Calculated properties

compound  space group  case  functional  strain normal to the (11-20) plane [%]
hexagonal ordered Ta₀.₅Nb₀.₅C  P-6m2, #187  -1.2% isotropic strain within the (11-20) plane  PBE  0.746
rhombohedral IrCo  R-3m, #166  -0.8% isotropic strain within the (11-20) plane  PBEsol  0.463
corundum-type Mg₄Ta₂O₉  -  -2.4% isotropic strain within the (11-20) plane  r²SCAN  1.717
HfW2MoN4  P-3m1  -1.2% biaxial strain in the (11-20) plane  r²SCAN  0.943
hexagonal VNb₅N₆  P-6m2, #187  -1% isotropic strain within the (11-20) plane  PBE  0.653
RhCo  P-6m2  +0.5% biaxial strain in the (11-20) plane  PBEsol  -0.327
trigonal Ti₂HfCN₂  P3m1, #156  -4.5% isotropic strain within the (11-20) plane  PBEsol  2.967
rhombohedral ordered Hg₀.₅Zn₀.₅Te  R3m, #160  +3.6% isotropic strain within the (11-20) plane  PBE  -2.499
hcp elemental magnesium  P6₃/mmc, #194  -3.6% isotropic strain within the (11-20) plane  PBEsol  3.944
hexagonal Nb₄AlC₃  P6₃/mmc, #194  -2.25% isotropic strain within the (11-20) plane  r²SCAN  1.473
rhombohedral CoNiO₂  R-3m, #166  +2.4% isotropic strain within the (11-20) plane  PBE  -2.649
trigonal ordered ZnS₀.₅Te₀.₅  P3m1, #156  -2.25% isotropic strain within the (11-20) plane  PBEsol  2.070